Formula; Functional; Remark; Closest C(ads)–Sc(surf) contact [Å]; Closest N(ads)–Sc(surf) contact [Å]; d(C–C) in the adsorbate [Å]; Length of the longest C-N bond within the adsorbed species [Å]
CH3CNCH3 adsorbed on Sc/Si-terminated ScSi(010) (axes c < a < b); rev-vdW-DF2; the program warned about an electronic state; 2.35; 2.14; 1.51; 1.45